LAK on r2SCAN geometries gives an O atom (bonded to 2 In and 2 Zn; 3.89 Å from the defect) at interstitial H (charge -1; as a hydroxyl; nearest metals Zn at 2.5 Å, In at 2.6 Å, Zn at 2.6 Å, In at 3.0 Å and Zn at 3.0 Å) in amorphous InGaZnO₄ with a low mass density of 4.75 g cm⁻³ (remark: such values missed their lab check; a learned potential made the glass; it may ionize in a larger cell; metals trap two of the electrons, and in HSE06 such forms are almost never as stable as charge +1) an oxygen-17 quadrupolar coupling C_Q of -2.17 MHz.
LAK on r2SCAN geometries predicts that an O atom (bonded to 4 In; 3.21 Å from the defect) at an O vacancy holding one H (charge -1; as H on metal; the missing O was bonded to 2 In and 2 Ga; nearest metals Ga at 2.0 Å, In at 2.2 Å, In at 2.4 Å, Ga at 2.5 Å and Ga at 3.3 Å) in a-In-Ga-O (cation ratio In:Ga = 3:1) (remark: such values missed their lab check; a learned potential made the glass; it may ionize in a larger cell; metals trap two of the electrons, and in HSE06 such forms are almost never as stable as charge +1; includes a lasting rearrangement of the glass) has an oxygen-17 quadrupolar coupling C_Q of 1.42 MHz.
LAK on r2SCAN geometries predicts that an O atom (bonded to 3 In and 1 Zn at 2.06 to 2.48 Å) in amorphous In-Ga-Zn oxide (In:Ga:Zn = 4:1:1) (defect-free, quenched sample 4) (remark: such values missed their lab check; a learned potential made the glass) has an oxygen-17 quadrupolar coupling C_Q of 3.86 MHz.
LAK on r2SCAN geometries gives an O atom (bonded to 4 In; 3.98 Å from the defect) at an O vacancy (charge +2; the missing O was bonded to 3 In; nearest metals In at 1.9 Å, In at 2.1 Å, In at 2.6 Å, Zn at 2.9 Å and Zn at 3.3 Å) in a-In-Zn-O (cation ratio In:Zn = 1:1) (remark: such values missed their lab check; a learned potential made the glass) an oxygen-17 quadrupolar coupling C_Q of 1.54 MHz.
HSE06 on r2SCAN geometries gives an O atom (bonded to 3 In and 1 Zn; 3.02 Å from the defect) at an O vacancy (charge +2; the missing O was bonded to 2 In and 2 Ga; nearest metals In at 2.2 Å, In at 2.5 Å, Ga at 2.5 Å, Ga at 2.6 Å and In at 3.0 Å) in amorphous In-Ga-Zn-O (In:Ga:Zn = 2:1:1) (remark: such values missed their lab check; a learned potential made the glass; includes a lasting rearrangement of the glass) an oxygen-17 quadrupolar coupling C_Q of -2.65 MHz.
DFT-r2SCAN predicts that an O atom (bonded to 1 In and 3 Zn; 3.91 Å from the defect) at an O vacancy (charge +2; the missing O was bonded to 1 In and 3 Zn; nearest metals Zn at 1.9 Å, Zn at 2.1 Å, In at 2.2 Å, Zn at 2.5 Å and Zn at 3.6 Å) in amorphous In-Ga-Zn-O (In:Ga:Zn = 1:1:4) (remark: such values missed their lab check; a learned potential made the glass) has an oxygen-17 quadrupolar coupling C_Q of -3.83 MHz and an asymmetry η_Q of the quadrupole coupling tensor of 0.27.
DFT-r2SCAN gives an O atom (bonded to 1 In and 2 Zn; to 1 In and 3 Zn without the defect; 1.78 Å from the defect) at interstitial H (charge -1; as a hydroxyl; nearest metals In at 2.3 Å, Zn at 2.5 Å, In at 2.6 Å, Zn at 2.8 Å and In at 2.9 Å) in amorphous In-Ga-Zn-O (In:Ga:Zn = 4:2:3) (remark: such values missed their lab check; a learned potential made the glass; metals trap two of the electrons, and in HSE06 such forms are almost never as stable as charge +1; includes a lasting rearrangement of the glass) an oxygen-17 quadrupolar coupling C_Q of 3.60 MHz and an asymmetry η_Q of the quadrupole coupling tensor of 0.69.
LAK on r2SCAN geometries predicts that an O atom (bonded to 3 In and 1 Zn at 1.94 to 2.38 Å) in amorphous In-Ga-Zn-O (In:Ga:Zn = 2:1:3) (undefected host, quenched structure no. 2) (remark: such values missed their lab check; a learned potential made the glass) has an oxygen-17 quadrupolar coupling C_Q of 4.25 MHz.
DFT-r2SCAN gives an O atom (bonded to 3 In; 3.72 Å from the defect) at an O vacancy (charge +2; the missing O was bonded to 3 In; nearest metals In at 2.5 Å, In at 2.9 Å, In at 3.2 Å, In at 3.6 Å and In at 3.8 Å) in amorphous In2O3 (remark: such values missed their lab check; a learned potential made the glass; includes a lasting rearrangement of the glass) an oxygen-17 quadrupolar coupling C_Q of -4.62 MHz and an asymmetry η_Q of the quadrupole coupling tensor of 0.73.
r2SCAN with semicore states predicts that an O atom (bonded to 4 Zn at 1.96 to 2.06 Å) in a-In-Zn-O (cation ratio In:Zn = 1:5) (undefected host, quenched structure no. 2) (remark: such values missed their lab check; a learned potential made the glass) has an oxygen-17 quadrupolar coupling C_Q of 2.88 MHz.
LAK on r2SCAN geometries predicts that an O atom (bonded to 2 In, 1 Ga and 1 Zn; 2.99 Å from the defect) at an O vacancy holding one H (charge -1; as H on metal; the missing O was bonded to 1 In, 1 Ga and 2 Zn; nearest metals In at 1.7 Å, In at 2.1 Å, Zn at 2.2 Å, Ga at 2.7 Å and Zn at 3.2 Å) in amorphous In-Ga-Zn oxide (In:Ga:Zn = 1:1:2) (remark: such values missed their lab check; a learned potential made the glass; metals trap two of the electrons, and in HSE06 such forms are almost never as stable as charge +1; includes a lasting rearrangement of the glass) has an oxygen-17 quadrupolar coupling C_Q of -2.61 MHz.
HSE06 on r2SCAN geometries gives an O atom (bonded to 1 In, 1 Ga and 2 Zn; 3.52 Å from the defect) at an O vacancy (charge 0; the missing O was bonded to 2 In and 2 Zn; nearest metals Zn at 1.6 Å, Zn at 1.7 Å, In at 1.9 Å, In at 2.6 Å and Ga at 3.4 Å) in amorphous In-Ga-Zn-O (In:Ga:Zn = 2:1:2) (remark: such values missed their lab check; a learned potential made the glass) an oxygen-17 quadrupolar coupling C_Q of 1.87 MHz.
r2SCAN with semicore states predicts that an O atom (bonded to 4 In at 2.21 to 2.30 Å) in amorphous In-Ga-Zn-O (In:Ga:Zn = 10:1:1) (undefected host, quenched structure no. 4) (remark: such values missed their lab check; a learned potential made the glass; the sign means little, as η is near 1) has an oxygen-17 quadrupolar coupling C_Q of 1.41 MHz.
DFT-r2SCAN predicts that an O atom (neighbours Zn at 1.92 Å (which has 4 O), Zn at 1.94 Å (4 O), Zn at 1.96 Å (4 O), In at 2.17 Å (6 O); 2.98 Å from the defect) at an O vacancy (charge 0; the missing O was bonded to 2 In and 2 Zn; nearest metals In at 1.7 Å, Zn at 2.1 Å, In at 2.2 Å, Zn at 2.6 Å and Ga at 3.2 Å) in amorphous In-Ga-Zn oxide (In:Ga:Zn = 3:1:1) (remark: such values missed their lab check; a learned potential made the glass) has an oxygen-17 quadrupolar coupling C_Q of 2.05 MHz and an asymmetry η_Q of the quadrupole coupling tensor of 0.34.
LAK on r2SCAN geometries predicts that an O atom (bonded to 3 Ga; 2.78 Å from the defect) (the lower in coupling of 2 such) at an O vacancy holding one H (charge +1; as H on metal; the missing O was bonded to 2 Ga and 1 Zn; nearest metals Ga at 1.9 Å, Ga at 2.0 Å, Ga at 3.2 Å, Ga at 3.3 Å and Zn at 3.5 Å) in a-Ga-Zn-O (cation ratio Ga:Zn = 5:1) (remark: such values missed their lab check; a learned potential made the glass) has an oxygen-17 quadrupolar coupling C_Q of 3.45 MHz.
LAK on r2SCAN geometries predicts that an O atom (bonded to 3 Ga; 3.18 Å from the defect) at an O vacancy (charge 0; the missing O was bonded to 3 Ga; nearest metals Ga at 1.7 Å, Ga at 1.9 Å, Ga at 3.1 Å, Ga at 3.2 Å and Ga at 3.7 Å) in Ga₂O₃ with an amorphous structure (remark: such values missed their lab check; a learned potential made the glass; includes a lasting rearrangement of the glass) has an oxygen-17 quadrupolar coupling C_Q of 4.99 MHz.